Calculated properties

Q: What does r²SCAN molecular dynamics give for the Si primary knock-on atom (PKA) in Si (elemental silicon) (Fd-3m, no. 227) (bonded to 4 Si, 144-atom cell at 0 K, kicked along [0.78 0.26 1], 25° from pointing at a bonded neighbour, on a line that passes 0.9 Å from the Si atom 3.7 Å ahead) (remark: not checked against measurements; may be too low, as the damage wasn't relaxed; from the kinematics of one head-on collision with a free atom)?
A: The minimum xenon ion kinetic energy to reach the recoil threshold for any stable defect is 33.9 eV and the E_min of electrons to transfer Ed (any surviving defect) is 209 keV.

Task: estimate the transition-state theory on rev-vdW-DF2 on r²SCAN+rVV10 geometries result for one CO molecule on free-standing monolayer h-BN with a ten-atom hole (two fused rings) whose 8 rim atoms each carry one H (the relaxed defect's two sides differ, and one is called the upper) (remark: not checked against measurements; rough, by a factor of ten or more; no tunnelling).
Answer: log10(k/s⁻¹) for crossing the permeation barrier, per pore, from the gas at 1 bar and 25 °C 3.0 and log10(k/s⁻¹) for crossing the permeation barrier, per pore, from the gas at 1 bar and 400 °C 4.9

Q: What does r²SCAN+rVV10 give for polar orthorhombic (Pca21) ZrO2 with Ca on 3.12% of the cation sites and Nb on 6.25% of the cation sites (stress-free, one quasi-random Zr29Nb2CaO64 cell) (remark: not checked against measurements)?
A: The tr(ε∞)/3 is 5.12.

Q: What does r²SCAN on r²SCAN+rVV10 geometries give for one CO molecule in compacted SiO2 glass (at one cell's lowest site, centred 2.78 Å from the nearest atom of the undisturbed glass, closest contact C to O 2.68 Å) (remark: not checked against measurements; the glass is a bond-switching model)?
A: The solution energy E_sol (gas-phase reference, negative = bound) is 0.28 eV.